compound; space group; case; theory; remark; result
β-Si3N4; -; Bi_Si defect, q = -1, Bi relaxed into a vacancy–Bi_i-like complex, phonon–electron scattering omitted, n_def = 1 × 10^20 cm^-3; HSE06 (partly with r²SCAN force constants) + T-matrix and Boltzmann transport; "the same calculation in r2SCAN missed its lab check on dopants that give free carriers; this method makes the pure crystal's conductivity far too high"; "average phonon-defect scattering rate at 2 THz due to the mass difference only 9.6 ns⁻¹; average phonon-defect scattering rate at 3 THz due to the mass difference only 150 ns⁻¹; average phonon-defect scattering rate at 4 THz due to the mass difference only 500 ns⁻¹; average phonon-defect scattering rate at 6 THz due to the mass difference only 130 ns⁻¹; average phonon-defect scattering rate at 8 THz due to the mass difference only 82 ns⁻¹; average phonon-defect scattering rate at 12 THz due to the mass difference only 72 ns⁻¹"
4H-SiC; P63mc; Re on C's site, 4H polytype, quasi-cubic (k) C site, charge +1, 2 unpaired electrons, Re relaxed off the site, no free-carrier scattering, 1e20 defects/cm³; r²SCAN + T-matrix and Boltzmann transport; "this method missed its lab check on dopants that give free carriers; leaves out scattering by the defect's spin or reorientation"; "average phonon-defect scattering rate at 2 THz due to the mass difference only 4.5 ns⁻¹; average phonon-defect scattering rate at 3 THz due to the mass difference only 56 ns⁻¹; average phonon-defect scattering rate at 4 THz due to the mass difference only 740 ns⁻¹; average phonon-defect scattering rate at 6 THz due to the mass difference only 150 ns⁻¹; average phonon-defect scattering rate at 8 THz due to the mass difference only 63 ns⁻¹; average phonon-defect scattering rate at 12 THz due to the mass difference only 80 ns⁻¹"
zinc-blende ZnSe; F-43m; N on Se's site, charge -1, no free-carrier scattering, 1e20 defects/cm³; PBEsol (partly with r²SCAN force constants) + T-matrix and Boltzmann transport; the same calculation in r2SCAN missed its lab check on dopants that give free carriers; "average phonon-defect scattering rate at 0.5 THz due to the mass difference only 0.018 ns⁻¹; average phonon-defect scattering rate at 1 THz due to the mass difference only 0.33 ns⁻¹; average phonon-defect scattering rate at 1.5 THz due to the mass difference only 2.2 ns⁻¹; average phonon-defect scattering rate at 2 THz due to the mass difference only 11 ns⁻¹; average phonon-defect scattering rate at 3 THz due to the mass difference only 25 ns⁻¹"
wurtzite ZnO; P63mc; Cr on Zn's site, charge +1, 3 unpaired electrons, no free-carrier scattering, 1e20 defects/cm³; r²SCAN + T-matrix and Boltzmann transport; "this method missed its lab check on dopants that give free carriers; leaves out scattering by the defect's spin or reorientation; the longest shear waves are probably too slow"; "average phonon-defect scattering rate at 0.5 THz due to the mass difference only 0.00051 ns⁻¹; average phonon-defect scattering rate at 1 THz due to the mass difference only 0.0077 ns⁻¹"
Ga1 In1 O4 Zn1; #160; Sb_Zn defect, ordered host, 1×10²⁰ defects per cm³ in charge state +3, excluding free-carrier scattering; r²SCAN + T-matrix and Boltzmann transport; "this method missed its lab check on dopants that give free carriers; the real, disordered material conducts heat much less well"; average phonon-defect scattering rate at 1.5 THz due to the mass difference only 0.60 ns⁻¹
zinc blende Ge0.5Si0.5; -; Mg_Si defect, ordered supercell, q = 0, 2 unpaired spins, defect density 1e20 cm⁻³; r²SCAN + T-matrix and Boltzmann transport; "this method missed its lab check; leaves out scattering by the defect's spin or reorientation; the change in the bonds probably reaches beyond the atoms calculated; rough, as its electronic state depends on the k-points; the real, disordered material conducts heat much less well; sensitive to a small gap between the defect's levels"; "average phonon-defect scattering rate at 0.5 THz due to the mass difference only 2.6e-05 ns⁻¹; average phonon-defect scattering rate at 1 THz due to the mass difference only 0.00044 ns⁻¹; average phonon-defect scattering rate at 1.5 THz due to the mass difference only 0.0025 ns⁻¹; average phonon-defect scattering rate at 2 THz due to the mass difference only 0.010 ns⁻¹; average phonon-defect scattering rate at 3 THz due to the mass difference only 0.12 ns⁻¹; average phonon-defect scattering rate at 4 THz due to the mass difference only 0.15 ns⁻¹"
α-Ge; -; Ir_Ge defect, 1E20 defects/cc, defect charge -1, free-carrier scattering off; HSE06 (partly with r²SCAN force constants) + T-matrix and Boltzmann transport; "the same calculation in r2SCAN missed its lab check on dopants that give free carriers; rough, as its electronic state depends on the k-points; rough, as an atom is too loosely held to be harmonic; the force constants are rough"; "average phonon-defect scattering rate at 0.5 THz due to the mass difference only 0.030 ns⁻¹; average phonon-defect scattering rate at 1 THz due to the mass difference only 0.70 ns⁻¹; average phonon-defect scattering rate at 1.5 THz due to the mass difference only 9.3 ns⁻¹; average phonon-defect scattering rate at 2 THz due to the mass difference only 66 ns⁻¹; average phonon-defect scattering rate at 3 THz due to the mass difference only 23 ns⁻¹; average phonon-defect scattering rate at 4 THz due to the mass difference only 9.9 ns⁻¹"
wurtzite GaN; #186; B_N defect, net charge -1, 1 unpaired e⁻, 1E20 defects/cc, free-carrier scattering omitted; HSE06 (partly with r²SCAN force constants) + T-matrix and Boltzmann transport; "the same calculation in r2SCAN missed its lab check on dopants that give free carriers; leaves out scattering by the defect's spin or reorientation; the change in the bonds probably reaches beyond the atoms calculated; from a small supercell, whose images affect the defect strongly"; "average phonon-defect scattering rate at 1 THz due to the mass difference only 8.8e-05 ns⁻¹; average phonon-defect scattering rate at 1.5 THz due to the mass difference only 0.00043 ns⁻¹; average phonon-defect scattering rate at 2 THz due to the mass difference only 0.0013 ns⁻¹; average phonon-defect scattering rate at 3 THz due to the mass difference only 0.0064 ns⁻¹; average phonon-defect scattering rate at 4 THz due to the mass difference only 0.023 ns⁻¹; average phonon-defect scattering rate at 6 THz due to the mass difference only 0.042 ns⁻¹"